Formula & Case & Method & Remark & Thermochemical threshold energy at 0 K [eV] \\
\hline
the gas-phase dissociative ionization e⁻ + Hdmap → (CH3)2NCH2CHCH3 + OH⁺ + 2 e⁻ & parent molecule: 1-dimethylamino-2-propanol & ωB97M-V//ωB97X-D3(BJ) & - & 17.09 \\
the gas-phase dissociative electron attachment e⁻ + LaCl2(OMe) → LaCl2 + OCH3⁻ & - & ωB97M-V//ωB97X-D3(BJ) & not checked against measurements & 3.57 \\
dissociative ionization of gaseous GeH2Br into GeHBr + H⁺ + 2 e⁻ by electron impact & - & CCSD(T)//ωB97X-D3(BJ) & not checked against measurements & 15.52 \\
gas-phase ion-pair formation e⁻ + ScMe2(OH) → ScMe2⁺ + OH⁻ + e⁻ & - & CCSD(T)//ωB97X-D3(BJ) & not checked against measurements & 10.04 \\
gas-phase dissociative ionization e⁻ + SiH2(NMe2) → SiH2 + NMe2⁺ + 2 e⁻ & - & B2GP-PLYP-D3(BJ)//ωB97X-D3(BJ) & not checked against measurements; a ground state's spin is unsure; the ion is taken intact, though it has a lower isomer & 11.87 \\
gas-phase dissociative electron attachment e⁻ + Si(vinyl)Cl3 → Si(vinyl)Cl2 + Cl⁻ & - & ωB97M-V//ωB97X-D3(BJ) & not checked against measurements & 1.24 \\
MoF3⁻ formation by electron attachment to gas-phase MoF4 with loss of a neutral fluorine atom & - & PBE0-D3(BJ)//ωB97X-D3(BJ) & not checked against measurements; a ground state's spin is unsure & 3.24 \\
the gas-phase dissociative ionization e⁻ + SiCl(NH2)3 → SiCl(NH2)2 + NH2⁺ + 2 e⁻ & - & ωB97M-V//ωB97X-D3(BJ) & not checked against measurements & 15.95 \\
gas-phase ion-pair formation e⁻ + MgCp(SH) → MgCp⁺ + SH⁻ + e⁻ & - & B2GP-PLYP-D3(BJ)//ωB97X-D3(BJ) & not checked against measurements & 7.99 \\
ion-pair production in the gas phase (e + AsFBr2 → AsBr2⁺ + F⁻ + e) & - & CCSD(T)//ωB97X-D3(BJ) & not checked against measurements & 9.48 \\
the gas-phase dissociative electron attachment e⁻ + Zr(vinyl)(OMe)3 → Zr(vinyl)(OMe)2 + OCH3⁻ & - & PBE0-D3(BJ)//ωB97X-D3(BJ) & not checked against measurements & 3.35 \\
the gas-phase ion-pair formation e⁻ + SF3Br → SF2Br⁺ + F⁻ + e⁻ & - & B2GP-PLYP-D3(BJ)//ωB97X-D3(BJ) & not checked against measurements & 8.29 \\
gas-phase dissociative ionization e⁻ + MoCpF → MoF⁺ + Cp + 2 e⁻ & - & ωB97M-V//ωB97X-D3(BJ) & not checked against measurements & 11.88 \\
gas-phase dissociative electron attachment e⁻ + SiH3Et → SiH2Et⁻ + H & - & r2SCAN-D4//ωB97X-D3(BJ) & not checked against measurements & 2.67 \\
ion-pair production in the gas phase (e + CrO2Cl2 → CrO2Cl⁺ + Cl⁻ + e) & - & B2GP-PLYP-D3(BJ)//ωB97X-D3(BJ) & not checked against measurements & 9.91 \\
GeI3⁻ formation by electron attachment to gas-phase GeFI3 with loss of a neutral fluorine atom & - & ωB97M-V//ωB97X-D3(BJ) & not checked against measurements & 0.96 \\